Calculated properties

| formula | space group | functional | lowest optical phonon at the zone centre (negative if imaginary) [cm⁻¹] |
|---|---|---|---|
| MoCrGaC | P-3m1 | PBEsol | 87.55 |
| AlYSc₂N₄ | #8 | PET-OMAD-S+D3(BJ) (machine-learned potential) | 187.3 |